compound; space group; case; method; remark; result
amorphous In-Ga-Zn oxide (In:Ga:Zn = 1:2:1); -; "O atom (neighbours Ga at 1.82 Å (which has 4 O), In at 2.11 Å (5 O), In at 2.14 Å (4 O); 3.98 Å from the defect) at an O vacancy holding one H (charge 0; as H on metal; the missing O was bonded to 1 In, 1 Ga and 1 Zn; nearest metals Ga at 1.8 Å, In at 2.1 Å, Zn at 2.5 Å, Ga at 2.9 Å and Zn at 3.1 Å)"; LAK on r²SCAN geometries; "a learned potential made the glass; it may ionize in a larger cell; this form is never the stable one in HSE06"; "N_s↑ − N_s↓ in the atom's PAW sphere 0.011 electrons; spin-up minus spin-down p occupancy of the atom's PAW sphere 0.044 electrons"
TiO2 anatase; -; (112) film coherently strained by +3% in plane, C2/c, undistorted anatase frame with a ≤ b, monodomain at 0 K and fixed strain; r²SCAN+rVV10 with PBEsol's Born charges and ε∞; this method missed its lab check; "⟨ε_s⟩ 56.7; static relative permittivity along the film normal 48.9; ε_s along a 69.8; total (electronic + ionic) dielectric constant along b 69.8; static permittivity parallel to the c axis 30.7"
Pca2₁ ZrO2 with 3.12% Ca on cation sites, compensated by vacancies on 1.56% of O sites; -; (111) film, -3% epitaxial strain, one Zr31CaO63 SQS supercell; DFT-PBEsol; not checked against measurements; "a-axis length 5.192 angstrom; b lattice parameter 5.010 angstrom; cell parameter c 5.049 angstrom"
surface reaction Rh(C2H4)2_ads → Rh(C2H4)_ads + C2H4_ads at the Al/Rh-terminated (110) surface of RhAl; -; -; RPBE//rev-vdW-DF2; this method puts whole depositions too far uphill; reaction energy for separately adsorbed reactants and products -0.02 eV
InGaZnO4 (amorphous, low density, 4.75 g/cm³); -; "O atom (bonded to 2 In and 1 Zn; 3.36 Å from the defect) at an O vacancy holding one H (charge +1; as H on metal; the missing O was bonded to 2 In and 1 Ga; nearest metals Ga at 1.7 Å, In at 2.1 Å, Zn at 3.3 Å, In at 3.4 Å and In at 3.6 Å)"; DFT-r2SCAN; "such values missed their lab check; a learned potential made the glass; includes a lasting rearrangement of the glass"; "¹⁷O quadrupole coupling constant (C_Q) -4.71 MHz; EFG asymmetry parameter η 0.84"
cobalt silicide CoSi; P213; F at a vacancy trap on the Si sublattice, F coordination: 6 Co + 3 Si, incl. E_f of the Si vacancy, μ_F from F2(g), μ_Si from elemental Si; DFT-r2SCAN; not checked against measurements; "heat of solution without zero-point correction 2.20 eV; zero-point-corrected energy of solution ΔE_sol 2.21 eV"
H2 adsorbed on PF3-precovered Ir(111) with 2.9 PF3 per nm²; -; supercell area of 1.03 nm²; r²SCAN+rVV10//rev-vdW-DF2; the same calculation in rev-vdW-DF2 missed its lab check on clean surfaces; "adsorption energy, with more negative values meaning stronger binding -0.10 eV; shift in adsorption energy vs. the clean surface (positive if weaker) -0.04 eV"
a-In2O3; -; "O atom (bonded to 4 In; 2.56 Å from the defect) at an O vacancy (charge +2; the missing O was bonded to 4 In; nearest metals In at 2.3 Å, In at 2.5 Å, In at 2.5 Å, In at 2.6 Å and In at 3.1 Å)"; DFT-r2SCAN; "such values missed their lab check; a learned potential made the glass"; "¹⁷O quadrupole coupling constant (C_Q) 1.87 MHz; EFG asymmetry parameter η 0.80"